Q: What does r2SCAN meta-GGA give for ordered Sr<sub>0.5</sub>Ca<sub>0.5</sub>NbO<sub>3</sub> (space group Pmm2, #25)?
A: The formation energy is -2.86 eV per atom.

Task: estimate the r2SCAN meta-GGA result for Ge1 Hf1 Ni1 (space group Pnma, #62).
Answer: density 11.33 g/cm³, energy above competing phases 37 meV/atom, cohesive energy 5.73 eV/atom and states at Fermi level 0.12 per eV per atom

Task: estimate the r2SCAN meta-GGA result for Ag5 Cs4 O10 (space group P2/m, #10).
Answer: volume 20.8 Å³ per atom

Task: estimate the linear response in PBEsol result for rock-salt thorium nitride (space group Fm-3m, #225).
Answer: electron-phonon coupling λ 0.46